Simulation summary

* beta-lead(IV) oxide in P42/mnm, No. 136: MS0 calculated gap between filled and empty levels 0.000 eV
* lanthanum orthovanadate in I41/a, No. 88, (001) slab, t_film = 14.8 Å: DFT (LDA) (remark: doubtful: it includes the strain energy of another functional's geometry) surface energy 0.87 J/m²
* Ni3O6Pt in R3, No. 146, neutral vacant nickel site (Va_Ni) (site 3 of 3), 40-atom supercell: hybrid DFT (HSE06) calculated widest gap near the Fermi level 0.674 eV, calculated gap between filled and empty levels 0.418 eV, net spin moment of the cell 0.000 μB, largest spin moment on one atom 1.687 μB
* As3Ga3In2Sb2 in Cm, No. 8: PET-OMat-S (machine-learned potential) (remark: without LO-TO splitting) highest zone-center phonon 233 cm⁻¹
* SnTiZr in I4/mmm, No. 139, (001) slab, t_film = 7.8 Å: DFT-PBEsol surface energy 1.51 J/m²
* AuLi2Sn2 in Fddd, No. 70, platinum atom occupying a gold lattice site (Pt_Au), 1 out of 6: DFT (r2SCAN) substitution energy -0.50 eV
* GeTe4Ti in Cmc21, No. 36, nanosheet, 1L: HSE06+D3(BJ) calculated smallest direct gap 1.052 eV, hole mass (harmonic mean over directions) 0.216 m_e
* InGaTe3 in Cc: hybrid DFT (HSE06) calculated band gap 1.42 eV
* MoPt4Rh4 in I4/mmm, No. 139, (100) slab, t_film = 4.1 Å: DFT-PBEsol surface energy 2.68 J/m²
* Hf2S2Se4Zr in C2/m, No. 12: GLLB-SC hole mass (harmonic mean over directions) 0.332 m_e
* In3S6Sc in P21/m, No. 11, tin atom occupying a scandium lattice site (Sn_Sc), 1 out of 4: DFT (r2SCAN) (remark: doubtful: the result may have an error that comes from the set-up or the analysis) mean distance from the doped site to its 8 nearest neighbours 2.926 Å
* Mg4O5V in I4/m, No. 87: r²SCAN+D3(BJ)-ATM (remark: not the ground state) largest spin moment on one atom 2.353 μB
* As3Ga2In3P2 in Cm, No. 8: MACE-MPA-0 (machine-learned potential) lowest optical phonon at the zone centre (negative if imaginary) 54.08 cm⁻¹
* AgGaP2S6 in C2, No. 5: mTASK calculated band gap 2.13 eV
* BaCu3InS4 in Ama2, Bi substituting for S (site 1 of 3), 1 in 16: DFT (r2SCAN) (remark: doubtful: the result may have an error that comes from the set-up or the analysis) mean distance from the doped site to its 3 nearest neighbours 2.648 Å
* Al3Y2Zn in Fmmm, No. 69, neutral vacant zinc site (Va_Zn), 36-atom supercell, elemental reference states: DFT (r2SCAN) (remark: doubtful) formation energy 1.78 eV
* Co4Nb3Si4Ta in Pmm2, No. 25: DFT-PBEsol magnetic moment 0.07 μB per atom
* Cd5HgTe6 in R3, No. 146, neutral vacant tellurium site (Va_Te) (site 3 of 4), 24-atom supercell, elemental reference states: PBEsol+D3(BJ) (remark: doubtful: it includes the strain energy of another functional's geometry) formation energy 2.53 eV
* B33 AlZr, sodium atom occupying a zirconium lattice site (Na_Zr), 1 out of 12: hybrid DFT (HSE06) density of states within about 0.4 eV of the Fermi level 0.519 states/eV per atom
* monoclinic lanthanum orthotantalate: DFT (LDA) (remark: doubtful: it includes the strain energy of another functional's geometry) formation energy -3.63 eV per atom
* CrPd9Ag2 in P4/mmm, Cd substituting for Pd (site 1 of 4), 1 in 18: PBEsol+DMFT (remark: not the ground state) largest lasting moment of a d shell in the paramagnet 4.240 μB, largest instantaneous moment of a d shell 4.337 μB
* Pb5S3Se2 in I4/mmm, No. 139, (110) slab, t_film = 12.0 Å: hybrid DFT (HSE06) ionization energy 4.72 eV
* AuMg2Sr in Cmcm, No. 63, lanthanum atom occupying a strontium lattice site (La_Sr), 1 out of 8: DFT (r2SCAN) density of states within about 0.4 eV of the Fermi level 0.524 states/eV per atom
* LiBa3SrB3N6 in R-3m: hybrid DFT (HSE06) electron effective mass 0.38 electron masses